First-principles data

compound, space group, functional, remark, average first-shell bond length around the Ga site [Å]
Ga8P3NAs4, R3m, DFT (PBEsol), doubtful: the result may have an error that comes from the set-up or the analysis, 2.310
Ga2 Ge2 S3 Se2, P3m1, rev-vdW-DF2, doubtful: the result may have an error that comes from the set-up or the analysis, 2.549
Ga2 N1 P1, R3m, DFT (PBEsol), doubtful: the result may have an error that comes from the set-up or the analysis, 2.063
Ga5N2P2As, Cm, DFT (PBE), -, 2.161